## MgZn$_4$S$_5$ in I-4, No. 82
r2SCAN+rVV10 results
elastic shear modulus: 31 GPa
E: 82 GPa

## LiBr·H$_2$O in Cmcm, No. 63
r2SCAN results
volumetric mass density: 2.75 g/cc
signed distance to the hull of all other phases (positive above): -9 meV atom⁻¹
cohesive energy E$_c$: 3.44 eV/atom
expt.: LiBr(H2O) (phase not stated): density = 2.51 g/cm³

## Hf$_2$Mn$_3$Ni in R-3m, No. 166
r2SCAN results
volumetric mass density: 10.39 g/cc
signed distance to the hull of all other phases (positive above): 13 meV atom⁻¹
cohesive energy E$_c$: 4.77 eV/atom
density of states at the Fermi energy: 0.66 per eV per atom

## YInN$_2$ in Pna2$_1$, No. 33
r2SCAN results
volumetric mass density: 5.76 g/cc
cohesive energy E$_c$: 4.93 eV/atom

## K$_2$Ca$_2$Si$_2$O$_7$ in C2/m, No. 12
HSE06 results
computed E$_g$^dir: 5.24 eV

## CoIn in P6/mmm, No. 191
r2SCAN results
formation energy from the elements: 0.0 eV/atom

## LaHgPb in P6$_3$/mmc, No. 194
r2SCAN results
volumetric mass density: 10.14 g/cc
signed distance to the hull of all other phases (positive above): -50 meV atom⁻¹
cohesive energy E$_c$: 3.08 eV/atom
density of states at the Fermi energy: 0.05 per eV per atom

## Y$_2$Rh$_3$Ga$_5$ in Ibam, No. 72
r2SCAN with the coupling to phonons results
γ (r2SCAN, with SOC correction if any): 10.54 mJ/(mol K²)

## SrAg2Bi2 in P4/nmm, (001) surface
r2SCAN results
work function Φ: 4.5 eV

## langasite-type Ba$_3$Ga$_3$TaSi$_2$O$_{14}$
r2SCAN results
lattice thermal conductivity κ$_a$ at room temperature from r2SCAN BTE calculations: 2.61 W/(m·K)
component of the lattice thermal conductivity tensor along b at room temperature (DFT-r2SCAN, BTE): 2.61 W/(m·K)
κ$_L$,c(300 K) from DFT (r2SCAN) + phonon BTE: 4.00 W/(m·K)
thermal-conductivity-weighted median phonon mean free path at room temperature from r2SCAN BTE calculations: 51.0 nm
direction-averaged phonon thermal conductivity of the isotopically pure crystal at room temperature from the Boltzmann transport equation with r2SCAN: 3.09 W/(m·K)
Γ$_{4ph}$/Γ$_{total}$ of heat-carrying phonons at room temperature (r2SCAN, BTE): 7.5 %

## Ni$_3$Sn in P6$_3$/mmc, No. 194
r2SCAN results
elastic shear modulus: 74 GPa
E: 197 GPa

## In$_4$AsP$_3$ in Amm2, No. 38
r2SCAN results
mean linear thermal expansion coefficient at room temperature within the full quasi-harmonic approximation (r2SCAN): 5.2 10⁻⁶/K
r²SCAN fraction of the positive part of CTE(300 K) compensated by modes with γ$_i$ < 0: 19 %

## Cu5MgO8 in I-4m2
r2SCAN+U results
computed energy band gap: 0.9 eV

## Gd$_3$AlO$_6$ in Cmc2$_1$, No. 36
r2SCAN results
V/N: 14 A^3/atom

## ScInS$_3$ in Fddd, No. 70
HSE06 results
computed E$_g$^dir: 2.54 eV

## ZrNi$_4$Pt(111) slab in F-43m, No. 216
r2SCAN results
surface formation energy: 2.2 J/m²